First-principles data

We ran PBEsol on HSE06 geometries on the (Y_{Hf}–Zr_{Hf}) defect complex in orthorhombic HfO2 [Pca21, No. 29] (charge 0, spin 1/2, about C1 symmetry, nucleus: Hf with 7 O at 2.02 to 2.22 Å, 2.2 Å from the atom with the most spin) (remark: the electron may be partly the host's own) and found that its integrated spin magnetization in the atom's Voronoi volume is -0.011 electrons.